Computed values

r2SCAN+rVV10 shifted to the HSE06 gap predicts that C13H17NO (space group P21) has an index of refraction at 589 nm for light polarized 28° from the c-axis of 1.64, a refractive index along the b axis at 589 nm of 1.75 and a refractive index at 589 nm for light polarized at 29° to a of 1.80.
r2SCAN+U+rVV10 gives NiC₄O₄·4H₂O (space group C2/c) a stiffness matrix element C46 of -4.3 GPa.